DFT results

Crystal; Space group; Case; Functional; Remark; Calculated band gap [eV]
MgGe2I6; C2/m; sheet, 2 layers; HSE06; -; 2.97
In3Se2S2; P-1; -; mBEEF; -; 0.00
LaNiCuAl2; P4/nmm; (100)-oriented surface, 4.2 Å film; rMS-RPBEl; -; 0.00
ordered HgGe0.5Si0.5P2; I-4; -; evGW0@r²SCAN; -; 1.50
Nb2VSi2; P4/mbm; -; HISS; -; 0.00
Ti2NbIn; Cmcm; (001) surface, 9.4 Å film; AM05; -; 0.00
MoCuAl4; P4/mmm; (101) surface, 16.9 Å film; vdW-DF3-opt1; -; 0.00
Sc2CuS2Te2O14; P-1; -; HSE06; doubtful: a reported test of magnetic order or of stability may not show what is said of it; 4.15
PtGeS; Pca21; (100) surface, 5.9 Å film; GGA-PBEsol; -; 1.01
SnF3; Fm-3m; (001)-oriented surface, 13.0 Å film; mTASK; -; 4.36
Nb2MoCo; P4/mmm; -; SCAN+rVV10; -; 0.00
Ir2CoZn; R3m; -; HSE06; -; 0.00
Ga2VPO8; P-4; -; PBEsol0; -; 6.12
LiMgBN2; I-4m2; (100) surface, 7.6 Å film; HSE06; -; 3.59
Ga2Al2BAs5; R3m; (11-20)-oriented surface, 5.8 Å film; HSE06; -; 0.53
lanthanum monoxide; -; film, in (110) orientation,, about 10 Å thick, with Nd for the outermost La; GGA-PBEsol; -; 0.00